DFT results

crystal & symmetry & system & theory & remark & gallium-69 contact hyperfine constant [MHz] & ⁶⁹Ga anisotropic hyperfine parameter b (A∥ = a + 2b) [MHz] \\
\hline
GaN & - & antisite N on the Ga sublattice, charge +1, spin 1/2, about C3v symmetry, nucleus: Ga with 4 N at 1.93 to 1.94 Å, 4.9 Å from the atom with the most spin & r2SCAN on HSE06 geometries & rough, as it's sensitive to the k-mesh; the isotropic part lacks core polarization; in a test radical the isotropic part was over 25% off the all-electron value & 9.08 & 0.76 \\
beta-Ga2O3 & C2/m & Cr on the Ga site, charge +2, spin 1/2, on the Ga site with 4 O at a mean 1.84 Å, about Cs symmetry, nucleus: Ga with 6 O at 1.91 to 2.13 Å, 3.44 Å from the atom with the most spin, mean of 2 alike & DD-PBE0 on HSE06 geometries & the isotropic part lacks core polarization & 27.3 & 2.00 \\